Compound  Case  Functional  Remark  Molecular adsorption energy (negative if bound) [eV]
pristine Ru(0001)  bis(cyclopentadienyl)cobalt adsorbed on a full inhibitor layer of acetylacetone (enol) (bound by Hacac → C5H7O2* + ½ H2; 2.5 per nm²), less one molecule per cell,, 1.57 nm² periodic slab model  rev-vdW-DF2//r2SCAN+rVV10  not checked against measurements  -1.10
pristine W(110)  MoF6 adsorbed on a full inhibitor layer of butanethiol (bound by BuSH → C4H9S* + ½ H2; 6.1 per nm²), less one molecule per cell,, 1.48 nm² periodic slab model  r2SCAN+rVV10  not checked against measurements; the inhibitors move aside, over an unknown barrier; the reference layer relaxed to a lower form  -3.65
methylated amorphous SiO2 (a model of SiOCH), with 2.8 Si-CH3 and 1.4 OH per nm², carrying the product of O-H* + Ru(dmpd)2 → O-Ru(dmpd)* + Hdmpd  H2 adsorbed, 1.45 nm² periodic slab model  optB88-vdW//r2SCAN+rVV10  not checked against measurements; one patch of a glass that a learned potential made; the precursor's own reaction is doubtful; the slab may have a lower form  -0.51
bare cubic TaN(100), distorted  MoOCl4 adsorbed, 1.54 nm² cell  optB88-vdW//r2SCAN+rVV10  not checked against measurements; a bond of the adsorbed molecule is much longer than in the gas; a structure isn't fully relaxed; its electronic state is in doubt; the ideal slab's distortion is peculiar to this cell  -6.91
pristine Cu(111)  bis(hexafluoroacetylacetonato)copper adsorbed on a full inhibitor layer of butanethiol (bound by BuSH → C4H9S* + ½ H2; 6.1 per nm²), less one molecule per cell,, 1.48 nm² periodic slab model  optB88-vdW//r2SCAN+rVV10  not checked against measurements; the adsorbed precursor is ionized, so this holds only at about one per cell  -1.56
bare Co(0001)  tetrakis(dimethylamido)hafnium adsorbed on a full inhibitor layer of butanal (bound by butanal → C4H7O* + ½ H2; 6.1 per nm²), 1.47 nm² cell  r2SCAN+rVV10  not checked against measurements  -0.58
amorphous HfO2 surface with 6.7 F atoms per nm²  tricarbonyl(2,3-dimethylbutadiene)ruthenium adsorbed, 1.19 nm² periodic slab model  ωB97M-V//r2SCAN+rVV10  not checked against measurements; one patch of a glass that a learned potential made; the slab has a lower form  -1.18
hydroxylated monoclinic ZrO2(-111), with 4.5 bridging OH per nm²  tetrakis(dimethylamido)zirconium adsorbed on a full inhibitor layer of aniline (bound by aniline + OH* → C6H6N* + H2O; 2.3 per nm²), less one molecule per cell,, 1.33 nm² cell  r2SCAN+rVV10  not checked against measurements  -2.15
amorphous WO3 with 4.1 OH per nm² (a model of tungsten's native oxide), carrying the product of O-H* + Ru(EtCp)(NC4H4) → O-Ru(EtCp)* + pyrrole  H2 adsorbed, 1.46 nm² periodic slab model  optB88-vdW//r2SCAN+rVV10  not checked against measurements; includes a rearrangement of the surface; one patch of a glass that a learned potential made; the reference surface relaxed to a lower form  -0.39
amorphous Si3N4 with 4.3 NH2 and 4.3 NH per nm²  tricarbonyl(trimethylenemethane)ruthenium adsorbed on a full inhibitor layer of octylphosphonic acid (bound by OctPO3H2 + NH2* → PC8H18O3* + NH3; 4.3 per nm²), less one molecule per cell,, 1.16 nm² cell  HSE06-D3(BJ)//r2SCAN+rVV10  not checked against measurements; energies may be too low, as the slab itself rearranged; one patch of a glass that a learned potential made; the reference layer relaxed to a lower form; the slab has a lower form  -0.67
amorphous MoO3 with 4.1 OH per nm² (a model of molybdenum's native oxide), carrying the product of O-H* + Ru(acac)2(CO)2 → O-Ru(acac)(CO)2* + Hacac  H2 adsorbed, 1.46 nm² periodic slab model  HSE06-D3(BJ)//r2SCAN+rVV10  not checked against measurements; one patch of a glass that a learned potential made; the precursor's own reaction is doubtful  -0.06
clean TiN(100) surface  tricarbonyl(cycloheptatriene)molybdenum adsorbed on a full inhibitor layer of ethanol (bound by EtOH → C2H5O* + ½ H2; 6.7 per nm²), 1.78 nm² periodic slab model  r2SCAN+rVV10  not checked against measurements; its electronic state is in doubt  -0.49
bare C54-phase TiSi2(001)  H2 adsorbed on a full inhibitor layer of acetylacetone (enol) (bound by Hacac → C5H7O2* + H*; 2.6 per nm²), 1.57 nm² periodic slab model  rev-vdW-DF2//r2SCAN+rVV10  r2SCAN+rVV10 missed its lab check on layers' densities and losses; the slab has a lower form  -0.07
pristine Ta(110)  HfCl4 adsorbed on a full inhibitor layer of aniline (bound by aniline → C6H6N* + ½ H2; 2.4 per nm²), less one molecule per cell,, 1.23 nm² periodic slab model  optB88-vdW//r2SCAN+rVV10  not checked against measurements  -3.02
pristine Pt(111)  bis(acetylacetonato)dioxomolybdenum adsorbed, 1.67 nm² periodic slab model  optB88-vdW//r2SCAN+rVV10  not checked against measurements; its electronic state is in doubt  -1.72
amorphous Al2O3 surface with 7.2 F atoms per nm²  bis(ethylcyclopentadienyl)ruthenium adsorbed, 1.11 nm² periodic slab model  r2SCAN+rVV10  not checked against measurements; one patch of a glass that a learned potential made; the slab has a lower form  -1.27
hydroxylated hexagonal La2O3(0001) (10.0 OH/nm²)  bis(ethylcyclopentadienyl)ruthenium adsorbed on a full inhibitor layer of butanethiol (bound by BuSH + OH* → C4H9S* + H2O; 5.8 per nm²), less one molecule per cell,, 1.20 nm² periodic slab model  optB88-vdW//r2SCAN+rVV10  not checked against measurements; the slab has a lower form; the surface has many forms, and lower ones may exist  -1.08
bare Mo(110)  Mo(CO)6 adsorbed on a full inhibitor layer of 3-hexyne (bound by hexyne → C6H9* + ½ H2; 3.3 per nm²), less one molecule per cell,, 1.54 nm² cell  rev-vdW-DF2//r2SCAN+rVV10  not checked against measurements  -0.34
rutile SnO2(110) terminated by 4.7 terminal and 4.7 bridging OH groups per nm²  Mo(CO)6 adsorbed, 1.29 nm² periodic slab model  rev-vdW-DF2//r2SCAN+rVV10  not checked against measurements; sensitive to the slab's thickness  -0.32
Si(100)-(2×1) with one Si–NH2 and one Si–H per dimer and all Si–NH2 sites along the same edge of the row  MoCl5 adsorbed, 1.18 nm² periodic slab model  HSE06-D3(BJ)//r2SCAN+rVV10  not checked against measurements; includes a rearrangement of the surface; the adsorbed molecule has a nearly broken bond  -3.11
chlorine-passivated Si0.5Ge0.5(100)-(2×1) surface with a single Cl on every dimer atom  SiH3Cl adsorbed, 1.22 nm² periodic slab model  r2SCAN+rVV10  not checked against measurements; one random arrangement of the alloy  -0.20
wurtzite CoO(0001) with 5.7 bridging OH per nm² (a model of cobalt's native oxide), carrying the product of Ru(EtCp)2 → C14H17Ru* + H* (by C-H scission, and then H2O leaves to the gas, taking the surface's OH with it)  H2 adsorbed, 1.40 nm² periodic slab model  r2SCAN+rVV10  not checked against measurements; the precursor's own reaction is doubtful  -0.11